Compound  Space group  Case  Theory  Remark  Result
a-InGaZnO4 (cooling rate 3 K/ps)  -  Zn atom (bonded to 4 O at 1.87 to 2.04 Å), defect-free quenched configuration #3  r2SCAN with semicore states  such values missed their lab check; a learned potential made the glass  nuclear quadrupole coupling constant C_Q of ⁶⁷Zn -28.4 MHz
AlMe2Cl adsorbed on bare Ge(111), with adatoms and rest atoms (2×2)  -  coverage 0.60 per nm², intact  r2SCAN+rVV10  -  min. d(Al–Ge), adsorbate Al to surface Ge 2.60 Å; largest change in Al–Cl bond distance upon adsorption 0.099 Å; largest change in Al–C bond distance upon adsorption 0.027 Å
the first intermediate in the aqueous cleavage of the Si-Si bond of Si(SiH3)2F-SiH3 (a cluster model of silicon) by F⁻  -  3 further explicit waters, etchant at 1 mol/L, associative path; at this point: adduct  B3LYP-D4/C-PCM  -  distance between the central Si and the leaving Si 2.348 Å
OH(ads) layer on NiSi(010) (Ni/Si-term., b < a < c)  -  slab cell with a surface area of 1.16 nm²  optB88-vdW//rev-vdW-DF2  not checked against measurements; the surface itself rearranges  average formation energy per adsorbate with respect to H2O and H2 gases, 8.7 adsorbates/nm² -1.24 eV; average formation energy per adsorbate with respect to H2O and H2 gases, 10.4 adsorbates/nm² -1.11 eV; average formation energy per adsorbate with respect to H2O and H2 gases, 12.1 adsorbates/nm² -1.01 eV
polar o-Hf0.5Zr0.5O2 with 6.25% of the cations replaced by Sr and 3.12% of the O sites left vacant as compensation  -  (111)-oriented film, ε = 0% (biaxial), one Hf15Zr15Sr2O62 special quasirandom structure, monodomain, x1 along the long cell axis, x3 along P referenced to fluorite  LDA  not checked against measurements  C11 373 GPa; C22 354 GPa; C33 355 GPa; C23 122 GPa; C13 128 GPa; C12 154 GPa
OH-terminated amorphous SiO2 (4.1 OH nm⁻²)  -  reaction O-H* + HfCp(NMe2)3 → O-Hf(NMe2)3* + CpH (HfCp(NMe2)3 = (cyclopentadienyl)tris(dimethylamido)hafnium), surface cell area 1.45 nm², p = 10 Pa  transition-state theory on optB88-vdW//r2SCAN+rVV10  r2SCAN+rVV10 missed its lab check on sticking probabilities; a lower path may exist; one patch of a glass that a learned potential made; the slab has a lower form; with estimated vibrations  log10 of the rate constant from the adsorbed state in s⁻¹ at 250 °C -2.9
adlayer of Cp on Al-terminated θ-CuAl2(001)  -  slab cell with a surface area of 1.46 nm²  rev-vdW-DF2  -  work function Φ at 2.7 nm⁻² 4.23 eV; mean net charge per adsorbate from Bader analysis, coverage 2.7 per nm² -1.82 e; work function Φ at 3.4 nm⁻² 4.20 eV; mean net charge per adsorbate from Bader analysis, coverage 3.4 per nm² -1.16 e; work function Φ at 4.1 nm⁻² 4.09 eV; mean net charge per adsorbate from Bader analysis, coverage 4.1 per nm² -1.30 e
a free-standing (001) film of 6 cation layers cut from polar orthorhombic (Pca21) Hf0.5Zr0.5O2  -  polar axis c, Hf and Zr in alternate planes, 1×2 cell, with 1 × (F⁻ added on the positive face and O replaced by F on the negative face) per 53 Å² cell  r2SCAN+rVV10  not checked against measurements  average metal–oxygen bond distance for O bonded to 4 cations at the negatively poled surface 2.23 Å; mean QTAIM charge of O coordinated by 4 cations at the negative-polarization surface -1.36 e
Pt adatom on bare GaN(10-10)  -  -  transition-state theory on HSE06//r2SCAN+rVV10 with r2SCAN+rVV10's prefactor  the same calculation in r2SCAN+rVV10 missed its lab check on barriers  adatom hop rate per path along the easy diffusion direction at 25 °C 0.00074 s⁻¹; adatom hop rate per path along the easy diffusion direction at 100 °C 1.0 s⁻¹; adatom hop rate per path along the easy diffusion direction at 250 °C 3800 s⁻¹; adatom hop rate per path along the easy diffusion direction at 400 °C 360000 s⁻¹
aqueous [Ti(C5H7NO4)(OH)2(H2O)]  -  distorted octahedral, singlet, ligand bound by 1 amine N and 2 carboxyl O; ligand, in any protonation state: L-glutamate  ωB97M-V/SMD//B3LYP-D4 with no outer waters  -  lowest Wiberg bond index (WBI) among the Ti–carboxyl O bonds 0.53; maximum Ti–O(carboxyl) Wiberg bond index (WBI) 0.57; Ti–N(amine) Wiberg bond index 0.31; min. Ti–O(hydroxo) Wiberg bond order (WBO) 1.04; maximum Ti–OH Wiberg bond index 1.05; Wiberg bond index (WBI) of the Ti–water bond 0.36
rutile MgF2  P42/mnm  As on Mg's site  DD-RSH-CAM  this charge state isn't settled  As–Mg nearest-neighbour bond length for charge -4 2.61 Å; displacement of As from the lattice site in charge state -4 2.01 Å; As–Mg nearest-neighbour bond length for charge -5 2.54 Å; displacement of As from the lattice site in charge state -5 1.99 Å
P42/nmc-phase ZrO2 whose cation sites are 6.25% Er and whose O sites are 1.56% vacant, the vacancies compensating the dopant  -  Zr30Er2O63 SQS supercell, one configuration, matched to the polar phase's (111) plane at 0% biaxial strain, own lowest-energy orientation  HSE06 on r2SCAN+rVV10 geometries  not checked against measurements; 4f levels left out  calculated Eg (counting any defect levels) 5.65 eV
bare Ru(0001)  -  reaction [C5H6O2]H* + Ta(NMe2)5 → [C5H6O2]Ta(NMe2)4* + HNMe2 (Ta(NMe2)5 = pentakis(dimethylamido)tantalum) at a full inhibitor layer of acetylacetone (enol) (bound by Hacac → C5H7O2* + ½ H2; 2.5 per nm²), less one molecule per cell,, 1.57 nm² cell, gas at 10 Pa  transition-state theory on optB88-vdW//r2SCAN+rVV10  not checked against measurements; with estimated vibrations  activation energy for reaction out of the adsorbed state from the Arrhenius equation at 250 °C 0.42 eV; log10 of the rate constant from the adsorbed state in s⁻¹ at 250 °C 5.0; log10 of the reverse rate constant in s⁻¹ at 250 °C 3.8; activation energy from the local Arrhenius slope for gaseous product desorption at 250 °C 0.95 eV; log10 k in s⁻¹ for the product desorption step at 250 °C 7.9; log10 of the fraction of impinging molecules that react at 250 °C -3.5
the reaction CCN* → CN* + C* on Al-terminated Al3Ta(110)  -  -  harmonic transition-state theory on optB88-vdW//rev-vdW-DF2  the same calculation in rev-vdW-DF2 missed its lab check on barriers; the saddle has no imaginary mode on a rigid slab; the barrier may be too low, as DFT didn't follow the whole path  base-10 logarithm of the forward reaction rate constant in s⁻¹ at 200 °C -8.6; base-10 logarithm of the forward reaction rate constant in s⁻¹ at 300 °C -4.9; base-10 logarithm of the forward reaction rate constant in s⁻¹ at 400 °C -2.3; log10 of the site-normalized backward rate constant in s⁻¹ at unit coverages, 300 °C 5.9
polar orthorhombic hafnia  No. 29  interstitial H atom neighboring an interstitial H atom, charge +1, spin 1/2, about C1 symmetry, nucleus: Hf with 7 O at 2.05 to 2.22 Å, 4.63 Å from the atom with the most spin  DD-PBE0 on HSE06 geometries  this charge is never the stable one; the electron may be partly the host's own  ∫(ρ↑ − ρ↓) dV over the atom's Voronoi cell 0.013 electrons
HCO* → CO* + H* on Pt(111)  -  -  r2SCAN+rVV10//rev-vdW-DF2  the same calculation in rev-vdW-DF2 missed its lab check  forward barrier Ea,fwd, referenced to the adsorbed reactant 0.26 eV
bixbyite indium(III) oxide  -  interstitial F atom, lowest formation energy configuration for each q  r²SCAN  the supercell may bias an open shell's anisotropy; not checked against measurements  min. slope of formation energy vs. (001) biaxial tensile strain across orientational variants of the defect, charge 0 -115 meV/%; max. slope of formation energy vs. (001) biaxial tensile strain across orientational variants of the defect, charge 0 -48 meV/%; dE_f/dε for uniaxial stress ∥ [110] (ε > 0 in tension, q = 0, min. over orientations) -78 meV/%; rate of change of the formation energy with uniaxial-stress tensile strain along [110], q = 0, highest value over orientations 0 meV/%
amorphous InZnO_x (In/Zn = 5/1)  -  O atom (bonded to 3 In and 1 Zn at 1.95 to 2.56 Å), defect-free quenched configuration #1  r2SCAN with semicore states  such values missed their lab check; a learned potential made the glass  ¹⁷O NMR quadrupolar coupling parameter C_Q 2.43 MHz
one Cu atom inserted into an a-C:H network containing 36% hydrogen  -  -1 charge state, Fermi level at the middle of the gap, averaged over supercells using the most stable site in each  PBEsol on r2SCAN geometries  not checked against measurements; the glass is a bond-switching model; the glass settled further in some cells  solution energy with respect to elemental bulk Cu 2.45 eV; solution energy referenced to the isolated Cu atom -1.62 eV
amorphous mixed oxide of indium, gallium and zinc in the atomic proportions 3:1:1  -  In atom (neighbours O at 2.10, 2.14, 2.20 and 2.28 Å; H at 1.81 Å; nearest metal Zn at 2.92 Å; 1.81 Å from the defect) at interstitial H (charge -1; as H on metal; nearest metals In at 1.8 Å, Ga at 1.9 Å, In at 2.8 Å, In at 3.0 Å and In at 3.2 Å)  HSE06 on r2SCAN geometries  such values missed their lab check, which had only other elements; a learned potential made the glass; usually not the lowest form at this charge  indium-115 quadrupolar coupling C_Q -334 MHz; asymmetry ηQ of the quadrupole coupling tensor 0.30
adlayer of hfac on Cu(111)  -  1.41 nm² cell, hfac: hexafluoroacetylacetonate  rev-vdW-DF2  a forced packing, past saturation  work function Φ at 4.3 nm⁻² 6.86 eV; mean net charge per adsorbate from Bader analysis, coverage 4.3 per nm² -0.70 e
a free-standing (100) film of 6 cation layers cut from body-centred tetragonal (P42/mnm) ZnO  -  indexed on a 5.5 × 5.5 × 3.3 Å cell, bare  r2SCAN+rVV10  not checked against measurements  average net cation charge from Bader analysis in cation layer 1 from the surface, mean of both surfaces 1.25 e; average net cation charge from Bader analysis in cation layer 2 from the surface, mean of both surfaces 1.27 e; average net cation charge from Bader analysis in cation layer 3 from the surface, mean of both surfaces 1.27 e
CF3COOH on Mo(110) precovered with 0.5 ML O in threefold hollow sites, (2×1) cell  -  undissociated, 0.89 molecules/nm²  r2SCAN+rVV10  at best metastable, as a reacted form is lower in r2SCAN+rVV10  min. d(O–Mo), adsorbate O to surface Mo 2.26 Å; shortest hydrogen bond (O-H···O), adsorbate H to acceptor 1.38 Å; largest change in O–H bond distance upon adsorption 0.116 Å; largest change in C–O bond distance upon adsorption -0.066 Å; largest change in C–F bond distance upon adsorption -0.010 Å
m-zirconium dioxide  -  C-on-O substitution, charge +3, spin 1/2, on the O site with 3 Zr at a mean 2.09 Å, about C1 symmetry, nucleus: Zr with 6 O at 2.03 to 2.32 Å and 1 C at 2.48 Å, 2.48 Å from the atom with the most spin  r2SCAN on HSE06 geometries  the isotropic part lacks core polarization; in a test radical the isotropic part was over 25% off the all-electron value  Zr-91 spin-dipolar hyperfine constant A_dip (A∥ = A_iso + 2A_dip) -7.25 MHz